DFT results

YGaGe in P3m1 / DFT (r2SCAN) / Y-site Vzz: 3.43 ×10²¹ V/m² / ηQ(Y): 0.00 / Ga-site Vzz: -1.35 ×10²¹ V/m² / ηQ(Ga): 0.00 / size of the Ga NMR quadrupolar coupling CQ: 5.57 MHz / highest nuclear quadrupole resonance frequency of gallium: 2.78 MHz
Ac3Ni2AlO9 in P-3m1 / r2SCAN+U / net magnetization: 0.13 μ_B/atom
K6PuBr8 in R-3 / r2SCAN+rVV10 / magnitude of the spin contribution to the plutonium magnetic moment in the presence of SOC: 5.37 μB / total spin magnetic moment with spin-orbit coupling: 5.86 μB per formula unit
HgFeCl14 in C2 / r2SCAN+rVV10 / calculated Eg (direct): 0.67 eV / calculated energy gap including spin-orbit interaction: 0.65 eV
Hf3Cu in P4/mmm / DFT (r2SCAN) / E_f: -0.07 eV atom⁻¹
AcP2O6Cl in C2/c / DFT (r2SCAN) / VB1–VB2 splitting: 0.01 eV
Sc6Ni2Al in Immm / DFT (r2SCAN) / PDOS(EF) of scandium 3d orbitals per eV per atom of Sc: 0.82 / PDOS(EF) of nickel 3d orbitals per eV per atom of Ni: 0.32 / PDOS(EF) of aluminum 3p orbitals per eV per atom of Al: 0.18
C26H22MnN12 in P-1 / r2SCAN+rVV10 / Weiss constant θ: -0.58 K
Au5GaBi in P4/mmm / DFT (r2SCAN) / R(450 nm): 62 % / R(550 nm): 70 % / R(633 nm): 73 % / R(650 nm): 74 %
LaAg3F12 in R-3c / r2SCAN shifted to the HSE06 gap / n(0): 1.86 / clamped-ion dielectric permittivity ε(∞): 3.46 / real part of the complex refractive index at 589 nm: 1.94 / zero-frequency electronic birefringence Δn(0): 0.499 / birefringence (λ = 589 nm): 0.585 / V-number: 14
C13H8ClCuN5O in P21/m / r2SCAN+rVV10 / V/N: 10.0 Å³ per atom
Sr3Ag2I8 in C2/m / r2SCAN+rVV10 / calculated direct gap Eg,dir with spin-orbit coupling included: 2.88 eV
Y3SbS6 in Cmc21 / DFT (r2SCAN) / ρ_calc: 4.01 g/cm³
Pu2HBr3 in C2/m / r2SCAN+rVV10 / magnitude of the spin contribution to the plutonium magnetic moment in the presence of SOC: 4.58 μB
La2IrPdAg in P4/nmm / DFT (r2SCAN) / interband ε2 averaged over 800–2500 nm: 29
NbFeGe in Amm2 / DFT (r2SCAN) (remark: metallic, and in good metals electrons carry most of the heat) / B/G ratio: 2.01 / longitudinal wave velocity: 5.87 km s⁻¹ / shear wave velocity: 3.21 km s⁻¹ / Debye-averaged speed of sound: 3.58 km s⁻¹ / ΘD: 435 K / κph,min: 1.1 W/m-K
Cs2CrSe2S in C2/c / r2SCAN+rVV10 / μ_0M_s: 0.12 T
C27H29NO6S in P1 / r2SCAN+rVV10 / conduction-band effective mass along a: 2.4 m0
MnFeRh14 in P4/mmm / DFT (r2SCAN) / 3d-projected electron count per Mn site in the occupied bands: 5.5 / occupied Mn 3d band center relative to the Fermi level: -2.81 eV / 3d-projected electron count per Fe site in the occupied bands: 6.4 / occupied Fe 3d band center relative to the Fermi level: -3.72 eV / 4d-projected electron count per Rh site in the occupied bands: 8.2 / occupied Rh 4d band center relative to the Fermi level: -3.03 eV
LaYPt2 in Amm2 / DFT (r2SCAN) (remark: metallic, and in good metals electrons carry most of the heat) / carrier thermal conductivity at room temperature according to the Wiedemann–Franz law: 38 W/m-K / B/G ratio: 3.28 / longitudinal wave velocity: 3.59 km s⁻¹ / shear wave velocity: 1.67 km s⁻¹ / Debye-averaged speed of sound: 1.88 km s⁻¹ / ΘD: 195 K / κph,min: 0.47 W/m-K
ZnPd(NH3)4(C2O4)2·4H2O in I222 / r2SCAN+rVV10 / E_f: -0.89 eV atom⁻¹
MgZr6Bi2 in P-62m / DFT (r2SCAN) / density of states at the Fermi level: 0.60 per eV per atom
Sc5Te8 in C2/m / r2SCAN+rVV10 / total DOS at the Fermi energy calculated with SOC: 0.23 per eV per atom
Sr2CuAu6Sn in C2/m / DFT (r2SCAN) / L*: 83 / CIELAB a*: -1 / CIE b*: 4 / chroma in the CIE L*a*b* colour space: 4
BaNi2Cu in R3m / DFT (r2SCAN) / mean Bader effective charge QB of Ba: 1.17 e / mean Bader effective charge QB of Ni: -0.41 e / mean Bader effective charge QB of Cu: -0.35 e
Y2FeRh4B4 in Fmmm / DFT (r2SCAN) / real dielectric function ε1(633 nm): 4.5 / imaginary part of the dielectric constant at a wavelength of 633 nm: 23
DyMg in Pm-3m / DFT (r2SCAN) / PDOS(EF) of dysprosium 5d orbitals per eV per atom of Dy: 1.87
La2Ni3PdP4 in P-4m2 / DFT (r2SCAN) / R(450 nm): 45 % / R(550 nm): 43 % / R(633 nm): 49 % / R(650 nm): 49 %
Ti2O(PO4)2 in P-1 / DFT (r2SCAN) / E_f: -2.81 eV atom⁻¹
MgZr4Cu in P4/mmm / DFT (r2SCAN) / 4d-projected electron count per Zr site in the occupied bands: 3.2 / occupied Zr 4d band center relative to the Fermi level: -1.55 eV / 3d-projected electron count per Cu site in the occupied bands: 9.7 / occupied Cu 3d band center relative to the Fermi level: -3.56 eV
C14H12CoN4 in C2/c / hybrid DFT (HSE06) / calculated Eg (direct): 3.77 eV
K2OsBr6 (potassium hexabromoosmate) in I4/mmm / r2SCAN+rVV10 / mean Bader effective charge QB of K: 0.88 e / mean Bader effective charge QB of Os: 1.13 e / mean Bader effective charge QB of Br: -0.48 e